formula; symmetry; system; method; remark; result
amorphous SiO2 with 4.1 OH per nm²; -; Si2Cl6 adsorbed, 1.45 nm² cell, gas at 10 Pa; transition-state theory on HSE06-D3(BJ)//r²SCAN+rVV10; "not checked against measurements; one patch of a glass that a learned potential made; the slab has a lower form"; log10 θ_mol,eq (fractional, non-reactive) at 250 °C -4.6
wurtzite CdS; P6₃mc; Y_Cd; HSE06; this method missed its lab check; "q_max (stable charge states) 1 e; minimum stable charge q_min 0.00 e"
Zn-Hf co-doped wurtzite GaN with 16.7% Zn and 16.7% Hf on the cation sites; -; fully relaxed Ga₃₂Zn₈Hf₈N₄₈ supercell, one special quasi-random structure; PBEsol; not checked against measurements; electromechanical coupling coefficient k_t² 7.1 %
wurtzite AlN with Mg on 8.33% of the cation sites and Zr on 8.33% of the cation sites; -; (0001) film at -1% biaxial strain, one quasi-random Al40Mg4Zr4N48 cell; r²SCAN+rVV10; this method missed its lab check; electromechanical coupling coefficient k_t² 8.3 %
m-ZrO₂; -; nearest-neighbor V_O–F_O pair, charge -1, on the O site with 4 Zr at 2.15 to 2.27 Å and the O site with 3 Zr at 2.05 to 2.16 Å, atom: F with 3 Zr at 2.13 to 2.28 Å and 3 O at 2.54 to 2.71 Å, part of the defect; r2SCAN; -; ground-state q_Bader(F) -0.81 e
amorphous Ga-Zn-O with Ga:Zn = 5:1; -; "O atom (bonded to 3 Ga; 2.40 Å from the defect) at interstitial H (charge -1; as H on metal; nearest metals Ga at 1.5 Å, Ga at 2.0 Å, Ga at 3.2 Å, Zn at 3.3 Å and Ga at 3.6 Å)"; HSE06 on r²SCAN geometries; "such values missed their lab check; a learned potential made the glass; usually not the lowest form at this charge; includes a lasting rearrangement of the glass"; nuclear quadrupole coupling constant C_Q of ¹⁷O 6.19 MHz
single Ru adatom at a B-type step on Ru(0001); -; -; PBEsol; functionals disagree on its spin; E(step foot) − E(terrace) -0.710 eV
gas-phase reaction Ti(NEtMe)4 → Ti(NEtMe)3 + NEtMe; -; -; a collision-limit estimate on r²SCAN-D4//PBE0-D3(BJ); not checked against measurements; "upper limit of log10 k∞ (k∞ in s⁻¹) at 200 °C -14.9; upper limit of log10 k∞ (k∞ in s⁻¹) at 300 °C -8.7; upper limit of log10 k∞ (k∞ in s⁻¹) at 400 °C -4.4"